Simulation summary

ScSb₂CoO₆ (C2/c, monoclinic) was studied in PBE+U, where its lattice parameter along the a axis equals 9.873 angstrom, its unit-cell edge length b equals 5.830 angstrom, its c-axis lattice parameter equals 9.836 angstrom and its conventional-cell β equals 108.6 °.
Within PBE+D3(BJ), MoVS₂Se₂ (P6̄m2, hexagonal) ((0001) in-plane biaxial strain of -1.5%) is found to have a lattice parameter along the a axis of 3.169 angstrom, a c-axis lattice parameter of 12.11 angstrom, a ρ of 5.818 g/cm^3, an average distance from each atom to its closest neighbor of 2.428 angstrom, a min. Mo–1NN distance of 2.506 angstrom and a distance from molybdenum to the furthest atom in its first coordination sphere of 2.506 angstrom.
Within PBEsol, ordered Ge₀.₂₅Si₀.₇₅O₂ (P3, trigonal) is found to have a lattice parameter along the a axis of 5.067 angstrom, a c-axis lattice parameter of 8.756 angstrom, a ρ of 2.430 g/cm^3 and an average distance from each atom to its closest neighbor of 1.626 angstrom.
In₃Al₃N₂As₄ (P3m1, trigonal) (at p = 1 GPa) was studied in PBEsol, where its lattice parameter along the a axis equals 3.836 angstrom, its c-axis lattice parameter equals 19.38 angstrom, its ρ equals 5.064 g/cm^3, its average distance from each atom to its closest neighbor equals 2.277 angstrom, its min. Al–1NN distance equals 1.877 angstrom and its distance from aluminum to the furthest atom in its first coordination sphere equals 2.450 angstrom.
Ag2CuSn (P3m1) (at 2 GPa) was studied in r2SCAN, where its lattice parameter along the a axis equals 3.046 angstrom, its c-axis lattice parameter equals 26.56 angstrom, its ρ equals 9.291 g/cm^3, its average distance from each atom to its closest neighbor equals 2.730 angstrom, its min. Sn–1NN distance equals 2.727 angstrom and its distance from tin to the furthest atom in its first coordination sphere equals 3.071 angstrom.
ordered Sn₀.₇₅Ge₀.₂₅O₂ (C2/m, monoclinic) ((010) in-plane biaxial strain of +3%) was studied in PBEsol, where its lattice parameter along the a axis equals 9.591 angstrom, its unit-cell edge length b equals 6.164 angstrom, its c-axis lattice parameter equals 4.853 angstrom, its ρ equals 6.446 g/cm^3, its average distance from each atom to its closest neighbor equals 1.986 angstrom and its min. Sn–1NN distance equals 2.034 angstrom.
Within PBE, WMoO6 (P4mm) is found to have a lattice parameter along the a axis of 5.331 angstrom, a c-axis lattice parameter of 4.065 angstrom, a ρ of 5.401 g/cm^3 and an average distance from each atom to its closest neighbor of 1.821 angstrom.
A sheet of SnSSe was studied in PBE, where its lattice parameter along the a axis equals 3.787 angstrom, its unit-cell edge length b equals 6.545 angstrom, its average distance from each atom to its closest neighbor equals 2.643 angstrom and its z_max − z_min of the atomic positions equals 3.241 angstrom.
Within PBE, CuAu-I ordered In₀.₅Ga₀.₅As (P4̄m2, tetragonal) ((001) in-plane biaxial strain of +0.75%) is found to have a lattice parameter along the a axis of 4.251 angstrom, a c-axis lattice parameter of 5.942 angstrom, a ρ of 5.171 g/cm^3, an average distance from each atom to its closest neighbor of 2.564 angstrom, a min. In–1NN distance of 2.656 angstrom and a distance from indium to the furthest atom in its first coordination sphere of 2.656 angstrom.
Within r2SCAN, Cs3As (P63/mmc) is found to have a lattice parameter along the a axis of 8.647 angstrom, a c-axis lattice parameter of 5.825 angstrom, a ρ of 4.171 g/cm^3 and an average distance from each atom to its closest neighbor of 3.652 angstrom.
Within PBE, BaPbPI (Pmm2, orthorhombic) (at p = 0.5 GPa) is found to have a lattice parameter along the a axis of 4.347 angstrom, a unit-cell edge length b of 5.193 angstrom, a c-axis lattice parameter of 8.394 angstrom, a ρ of 4.403 g/cm^3, an average distance from each atom to its closest neighbor of 2.978 angstrom and a min. P–1NN distance of 2.739 angstrom.
Within r2SCAN, ordered In₀.₅Al₀.₅N (P3m1, trigonal) is found to have a lattice parameter along the a axis of 3.318 angstrom, a c-axis lattice parameter of 16.29 angstrom, a ρ of 5.446 g/cm^3 and an average distance from each atom to its closest neighbor of 1.976 angstrom.
CsNiCl₃ (P6₃/mmc, hexagonal) was studied in r2SCAN, where its lattice parameter along the a axis equals 7.214 angstrom, its c-axis lattice parameter equals 5.929 angstrom, its ρ equals 3.703 g/cm^3, its average distance from each atom to its closest neighbor equals 2.649 angstrom, its min. Cl–1NN distance equals 2.408 angstrom and its distance from chlorine to the furthest atom in its first coordination sphere equals 2.408 angstrom. When it is measured, a = 7.17, c = 5.94 Å (BaNiO3 type).
Sr2HfTiO6 (I4/m) (+1.2% biaxial strain in the (001) plane) was studied in PBEsol, where its lattice parameter along the a axis equals 5.668 angstrom, its c-axis lattice parameter equals 7.986 angstrom, its ρ equals 6.442 g/cm^3, its average distance from each atom to its closest neighbor equals 2.105 angstrom, its min. Ti–1NN distance equals 1.945 angstrom and its distance from titanium to the furthest atom in its first coordination sphere equals 1.980 angstrom.
Within PBE, Ta₂Nb₄AsP₅ (Cm, monoclinic) (ε_[001] = -0.5%, uniaxial) is found to have a lattice parameter along the a axis of 11.97 angstrom, a unit-cell edge length b of 3.359 angstrom, a c-axis lattice parameter of 10.08 angstrom, a ρ of 8.227 g/cm^3, an average distance from each atom to its closest neighbor of 2.545 angstrom and a min. P–1NN distance of 2.535 angstrom.
ordered Ga₀.₂Al₀.₈P (I4̄m2, tetragonal) ((001) in-plane biaxial strain of -0.5%) was studied in PBE, where its lattice parameter along the a axis equals 3.877 angstrom, its c-axis lattice parameter equals 27.62 angstrom, its ρ equals 2.660 g/cm^3, its average distance from each atom to its closest neighbor equals 2.379 angstrom, its min. Al–1NN distance equals 2.376 angstrom and its distance from aluminum to the furthest atom in its first coordination sphere equals 2.380 angstrom.
BaSrHf₂O₆ (P4/mmm, tetragonal) (ε_[001] = +1%, uniaxial) was studied in PBEsol, where its lattice parameter along the a axis equals 4.126 angstrom, its c-axis lattice parameter equals 8.349 angstrom, its ρ equals 7.920 g/cm^3, its average distance from each atom to its closest neighbor equals 2.236 angstrom, its min. Sr–1NN distance equals 2.897 angstrom and its distance from strontium to the furthest atom in its first coordination sphere equals 2.918 angstrom.
A15 Nb₃Ge was studied in PBE, where its lattice parameter along the a axis equals 5.160 angstrom, its ρ equals 8.493 g/cm^3 and its average distance from each atom to its closest neighbor equals 2.656 angstrom. When Nb3Ge (Pm-3n) is measured, a = 5.17 Å (A15, prepared from the melt, probably Ge-deficient) and the density is 8.47 g/cm³ (β-W type, X-ray density).
Within PBE, Ni₂Cu₃ (C2/m, monoclinic) is found to have a lattice parameter along the a axis of 7.956 angstrom, a unit-cell edge length b of 3.591 angstrom, a c-axis lattice parameter of 5.634 angstrom, a ρ of 8.924 g/cm^3, an average distance from each atom to its closest neighbor of 2.515 angstrom and a conventional-cell β of 134.6 °.
Mg₂MnB₆ (C2/m, monoclinic) was studied in PBE, where its lattice parameter along the a axis equals 8.579 angstrom, its unit-cell edge length b equals 3.032 angstrom, its c-axis lattice parameter equals 6.215 angstrom, its ρ equals 3.474 g/cm^3, its average distance from each atom to its closest neighbor equals 1.957 angstrom and its conventional-cell β equals 95.21 °.
KFeZr₂O₆ (Amm2, orthorhombic) was studied in PBEsol (remark: not the ground state), where its lattice parameter along the a axis equals 8.151 angstrom, its unit-cell edge length b equals 5.674 angstrom, its c-axis lattice parameter equals 6.035 angstrom, its ρ equals 4.442 g/cm^3 and its average distance from each atom to its closest neighbor equals 2.066 angstrom.
LuYAl₂O₆ (R32, rhombohedral) ((0001) in-plane biaxial strain of -1%) was studied in PBE, where its lattice parameter along the a axis equals 5.227 angstrom, its c-axis lattice parameter equals 12.75 angstrom, its ρ equals 6.836 g/cm^3, its average distance from each atom to its closest neighbor equals 1.952 angstrom, its min. Lu–1NN distance equals 2.171 angstrom and its distance from lutetium to the furthest atom in its first coordination sphere equals 2.171 angstrom.
Mo₃ReS₈ (Imm2, orthorhombic) (ε_[100] = +2.4%, uniaxial) was studied in PBE+D3(BJ), where its lattice parameter along the a axis equals 3.209 angstrom, its unit-cell edge length b equals 23.96 angstrom, its c-axis lattice parameter equals 5.424 angstrom, its ρ equals 5.818 g/cm^3, its average distance from each atom to its closest neighbor equals 2.390 angstrom and its min. Mo–1NN distance equals 2.393 angstrom.
NbSnS2 (P63/mmc) (at 3 GPa) was studied in r2SCAN, where its lattice parameter along the a axis equals 3.299 angstrom, its c-axis lattice parameter equals 17.23 angstrom, its ρ equals 5.638 g/cm^3, its average distance from each atom to its closest neighbor equals 2.533 angstrom, its min. Nb–1NN distance equals 2.461 angstrom and its distance from niobium to the furthest atom in its first coordination sphere equals 2.461 angstrom. As measured, NbSnS2 (P63/mmc) at ambient pressure has a density of 5.51 g/cm³ (X-ray density, X-ray powder diffraction). As measured, NbSnS2 (hexagonal, Sn-intercalated NbS2, P63/mmc) at ambient pressure has a = 3.324, c = 17.37 Å.